DFT results

We ran harmonic transition-state theory on optB88-vdW//rev-vdW-DF2 on the elementary step CH2C(O)CHC(C)O* + * → CH2C(O)CHCO* + C* on Rh(100) (remark: the same calculation in rev-vdW-DF2 missed its lab check on barriers) and found that its log10(k_f/s⁻¹) at 200 °C is 3.5, its log10(k_f/s⁻¹) at 300 °C is 5.3, its log10(k_f/s⁻¹) at 400 °C is 6.5 and its log10 of the reverse reaction rate per site in s⁻¹ at unit coverages and 300 °C is -2.6.